Calculated properties

We ran r2SCAN meta-GGA on Cs2Cu2IrO6 in R-3m and found that its nearest neighbours (Cu–O) is 1.82 Å, its nearest neighbours (Ir–O) is 1.92 Å and its nearest neighbours (Cs–O) is 3.12 Å.
When KTeO2Br in P21/m is calculated with r2SCAN meta-GGA, the nearest neighbours (Te–O) is 1.81 Å, the nearest neighbours (K–O) is 2.74 Å and the nearest neighbours (Te–Br) is 3.10 Å.
When rhombohedral Rb3Pm3ThSe8 (rubidium promethium thorium selenide) in R-3m, No. 166 is calculated with r²SCAN+rVV10, the nearest neighbours (Th–Se) is 2.92 Å, the nearest neighbours (Pm–Se) is 2.95 Å and the nearest neighbours (Rb–Se) is 3.44 Å.
When Zr8Ir in I4/mmm is calculated with r2SCAN meta-GGA, the nearest neighbours (Zr–Ir) is 2.90 Å and the nearest neighbours (Zr–Zr) is 3.04 Å.
When tetragonal ScAu6Si2 (scandium gold silicide) in P4/mmm, No. 123 is calculated with r2SCAN meta-GGA, the nearest neighbours (Si–Si) is 2.24 Å, the nearest neighbours (Au–Si) is 2.45 Å, the nearest neighbours (Au–Au) is 2.96 Å and the nearest neighbours (Sc–Si) is 3.16 Å.
We ran r2SCAN meta-GGA on W3Fe3C in Fd-3m and found that its nearest neighbours (W–C) is 2.12 Å and its nearest neighbours (Fe–Fe) is 2.41 Å.
When YSc2Au in Cmcm is calculated with r2SCAN meta-GGA, the nearest neighbours (Sc–Au) is 2.79 Å and the nearest neighbours (Y–Au) is 3.00 Å.
When rhombohedral Ba4NpPu3O12 (barium neptunium plutonium oxide) in R-3, No. 148 is calculated with r²SCAN+U, the nearest neighbours (Pu–O) is 2.23 Å, the nearest neighbours (Np–O) is 2.24 Å and the nearest neighbours (Ba–O) is 2.74 Å.
We ran r2SCAN meta-GGA on cubic K2ScPuO6 (potassium scandium plutonium oxide) in Fm-3m, No. 225 and found that its nearest neighbours (Pu–O) is 2.00 Å, its nearest neighbours (Sc–O) is 2.11 Å and its nearest neighbours (K–O) is 2.91 Å.
We ran r2SCAN meta-GGA on cubic Ta-Ni-Ir-Al compound TaNiIrAl in F-43m, No. 216 and found that its nearest neighbours (Ni–Al) is 2.65 Å, its nearest neighbours (Ta–Ir) is 2.65 Å and its nearest neighbours (Ta–Ni) is 2.65 Å.
We ran r²SCAN+U+rVV10 on monoclinic CsAgVBr6 (cesium silver vanadium bromide) in C2, No. 5 and found that its nearest neighbours (V–Br) is 2.46 Å, its nearest neighbours (Ag–Br) is 2.61 Å and its nearest neighbours (Cs–Br) is 3.53 Å.
We ran r2SCAN meta-GGA on MnFeGa2 in P4/mmm and found that its nearest neighbours (Fe–Ga) is 2.66 Å and its nearest neighbours (Mn–Ga) is 2.66 Å.